Simulation summary

r2SCAN on r2SCAN+rVV10 geometries run on hydroxylated α-cristobalite SiO2(101) (single silanols, 4.9 OH/nm²), intact adsorbed CH2, θ = 0.61 nm⁻² (remark: at best metastable, as a reacted form is lower) finished: shift of the vacuum level by the adsorbate (relative to the adsorbate-free surface) = -0.20 eV
r2SCAN on r2SCAN+rVV10 geometries run on Si(100)-(2×1):H,NH2 with one of each on every dimer and all NH2 along the same edge of the row, intact adsorbed SiH2Cl2, θ = 0.85 nm⁻² (remark: at best metastable, as a reacted form is lower) finished: shift of the vacuum level by the adsorbate (relative to the adsorbate-free surface) = 0.64 eV
r2SCAN on r2SCAN+rVV10 geometries run on amorphous InGaZnO4 with a surface OH density of 6.9 nm⁻², adsorbed atomic O, θ = 0.86 nm⁻² (remark: one small patch, and a learned potential made the glass; the surface is metastable, as it has a lower form; a bond of the surface opens) finished: shift of the vacuum level by the adsorbate (relative to the adsorbate-free surface) = 0.17 eV
r2SCAN on r2SCAN+rVV10 geometries run on amorphous Al2O3 with a surface OH density of 7.2 nm⁻², intact adsorbed SiHCl3, θ = 0.90 nm⁻² (remark: one small patch, and a learned potential made the glass; the surface is metastable, as it has a lower form; at best metastable, as a reacted form is lower; a bond of the surface opens) finished: shift of the vacuum level by the adsorbate (relative to the adsorbate-free surface) = 0.62 eV
r2SCAN on r2SCAN+rVV10 geometries run on amorphous HfO2 with 6.7 OH per nm², intact adsorbed MeSH, coverage 0.84 per nm² (remark: one small patch, and a learned potential made the glass) finished: shift of the vacuum level by the adsorbate (relative to the adsorbate-free surface) = -0.11 eV